Simulation summary

Q: What does a collision-limit estimate on PBE0-D3(BJ) give for the gas-phase reaction ZrBr3 → ZrBr2 + Br (remark: not checked against measurements; a ground state's spin is unsure)?
A: The upper limit of log10 k∞ (k∞ in s⁻¹) at 200 °C is -31.5, the upper limit of log10 k∞ (k∞ in s⁻¹) at 300 °C is -23.0 and the upper limit of log10 k∞ (k∞ in s⁻¹) at 400 °C is -17.0.

Task: estimate the a collision-limit estimate on CCSD(T)//PBE0-D3(BJ) result for the gas-phase reaction SnHEt3 → SnEt3 + H (remark: not checked against measurements).
Answer: upper limit of log10 k∞ (k∞ in s⁻¹) at 200 °C -18.8, upper limit of log10 k∞ (k∞ in s⁻¹) at 300 °C -12.7 and upper limit of log10 k∞ (k∞ in s⁻¹) at 400 °C -8.4

Q: What does a collision-limit estimate on ωB97M-V//PBE0-D3(BJ) give for the gas-phase reaction LaBr → La + Br (remark: not checked against measurements; spin-contaminated; a ground state's spin is unsure; spin-orbit coupling is treated only roughly)?
A: The upper limit of log10 k∞ (k∞ in s⁻¹) at 200 °C is -33.0, the upper limit of log10 k∞ (k∞ in s⁻¹) at 300 °C is -24.7 and the upper limit of log10 k∞ (k∞ in s⁻¹) at 400 °C is -18.9.

Task: estimate the a collision-limit estimate on r2SCAN-D4//PBE0-D3(BJ) result for the gas-phase reaction NbOBr3 → NbOBr2 + Br (remark: not checked against measurements).
Answer: upper limit of log10 k∞ (k∞ in s⁻¹) at 200 °C -24.7, upper limit of log10 k∞ (k∞ in s⁻¹) at 300 °C -17.4 and upper limit of log10 k∞ (k∞ in s⁻¹) at 400 °C -12.2

Task: estimate the a collision-limit estimate on PBE0-D3(BJ) result for the gas-phase reaction Co(C2Me2)(CO)2(NO) → Co(CO)2(NO) + butyne (C2Me2: 2-butyne, butyne: 2-butyne) (remark: not checked against measurements; the functionals disagree widely).
Answer: upper limit of log10 k∞ (k∞ in s⁻¹) at 200 °C 8.5, upper limit of log10 k∞ (k∞ in s⁻¹) at 300 °C 10.2 and upper limit of log10 k∞ (k∞ in s⁻¹) at 400 °C 11.4

Q: What does a collision-limit estimate on ωB97M-V//PBE0-D3(BJ) give for the gas-phase reaction LaCp3(NCMe) → LaCp3 + MeCN (NCMe: acetonitrile) (remark: not checked against measurements)?
A: The upper limit of log10 k∞ (k∞ in s⁻¹) at 200 °C is 9.5, the upper limit of log10 k∞ (k∞ in s⁻¹) at 300 °C is 10.8 and the upper limit of log10 k∞ (k∞ in s⁻¹) at 400 °C is 11.7.

Task: estimate the a collision-limit estimate on r2SCAN-D4//PBE0-D3(BJ) result for the gas-phase reaction Rh(acac)(chd) → Rh(chd) + acac (acac: acetylacetonato, chd: 1,3-cyclohexadiene) (remark: not checked against measurements; a structure keeps a stray imaginary mode).
Answer: upper limit of log10 k∞ (k∞ in s⁻¹) at 200 °C -28.7, upper limit of log10 k∞ (k∞ in s⁻¹) at 300 °C -19.9 and upper limit of log10 k∞ (k∞ in s⁻¹) at 400 °C -13.8

Task: estimate the a collision-limit estimate on CCSD(T)//PBE0-D3(BJ) result for the gas-phase reaction GeCl2(NCMe) → GeCl2 + MeCN (NCMe: acetonitrile) (remark: not checked against measurements; at the collision or kT/h limit).
Answer: upper limit of log10 k∞ (k∞ in s⁻¹) at 400 °C 13.1